DFT results

Ag(001) on V-ended V3Si(111) (A15 structure) was studied in r²SCAN+rVV10, where its ideal work of separation (W_sep) equals 2.65 J/m2, its Wad (capped at 2γ_metal) equals 2.59 J/m2, its Young's contact angle equals 0 degrees and its interfacial distance equals 1.82 Å. Pm-3m KNiF3(100) on P-4m2 AlInP2(001) [zincblende (100)] was studied in r²SCAN+rVV10 with HSE06 band edges, where its ΔEv (KNiF3 relative to AlInP2) equals -1.82 eV and its ΔEc (KNiF3 relative to AlInP2) equals 2.23 eV. Within r²SCAN with HSE06 band edges, a film of Mg3Nb on Al2O3 (remark: a learned potential made the glass; doubtful) is found to have a p-SBH of 4.892 eV. a film of cubic TiIr3(110) on cubic ThNiSn(110) was studied in r²SCAN+rVV10 with HSE06 band edges (remark: this method failed a lab check: a barrier's change between two metals on one substrate), where its n-SBH equals 0.06 eV and its p-SBH equals 0.17 eV. Within r²SCAN+rVV10 with HSE06 band edges, P-62m CaAgP(0001) on F-43m BAs(111)B is found to have a ΔEv (CaAgP relative to BAs) of 0.20 eV and a ΔEc (CaAgP relative to BAs) of -1.41 eV. Within r²SCAN+rVV10 with HSE06 band edges, Fm-3m HoS(100) on P21/c LaTaO4(100) (remark: this method failed a lab check: a barrier's change between two metals on one substrate; 4f levels left out) is found to have an n-SBH of 0.18 eV and a p-SBH of 4.82 eV. Within r²SCAN+rVV10 with HSE06 band edges, P21/c La2SiO5(010) on Fm-3m KBr(100) is found to have a ΔEv (La2SiO5 relative to KBr) of -0.04 eV and a ΔEc (La2SiO5 relative to KBr) of 0.69 eV. the TiO2(101) [I4_1/amd]/tetragonal AlInAs2(100) [zincblende (110)] heterointerface was studied in r²SCAN+rVV10 with HSE06 band edges, where its ΔEv (TiO2 relative to AlInAs2) equals -2.46 eV and its ΔEc (TiO2 relative to AlInAs2) equals -0.26 eV. Within r²SCAN+rVV10, a hexagonal C(0001)/triclinic In4Sn3O12(001) junction is found to have a d_min (film–substrate) of 2.83 Å and an interface dipole Δ of -1.11 eV. the tetragonal CuAlTe2(110)/cubic GaSb(110) heterointerface was studied in r²SCAN+rVV10, where its ΔEv (CuAlTe2 relative to GaSb) equals -0.36 eV. a film of tetragonal WSi2(001) on orthorhombic Cu2MgSiS4(110) was studied in r²SCAN+rVV10 with HSE06 band edges (remark: this method failed a lab check: a barrier's change between two metals on one substrate), where its n-SBH equals 1.34 eV and its p-SBH equals 1.77 eV. the N-on-Ge or N-on-Si substitutional defect at the interface of SiO2 on (001) Si0.75Ge0.25 (1.66×10¹⁴ per cm²) was studied in r²SCAN (remark: another sort of site lies lower; energies inside the oxide are probably several eV too high; a lone dopant may differ; an idealized interface; this method failed its lab check), where its energy at the Si site in the second atomic layer of Si0.75Ge0.25 relative to the main interface site equals 0.00 eV, its energy difference ΔE for Si-site substitution in the first Si0.75Ge0.25 atomic layer, measured from the main interface site equals 5.67 eV, its site preference energy for O substitution in the interface, measured from the main interface site equals -0.67 eV, its energy for O-site substitution in the SiO2 interior with respect to the main interfacial site equals 0.40 eV and its energy for Si-site substitution in the SiO2 interior with respect to the main interfacial site equals 11.78 eV. Within r²SCAN, the VB/AlGaN2(000-1) interface is found to have an interfacial energy γ of 2.21 J/m2. Within r²SCAN+rVV10, Cmcm La3TaO7(110) on Cmcm AgCuS(100) is found to have a separation work of 1.03 J/m2, a d_min (film–substrate) of 1.83 Å and an interface dipole Δ of -2.04 eV. a film of cubic HfN(100) on tetragonal LiOH(001) was studied in r²SCAN+rVV10 with HSE06 band edges (remark: this method failed a lab check: a barrier's change between two metals on one substrate), where its n-SBH equals 0.43 eV and its p-SBH equals 5.75 eV. the Y(0001)–ruthenium diboride-type OsB2(110) interface was studied in r²SCAN+rVV10, where its interfacial distance equals 1.84 Å.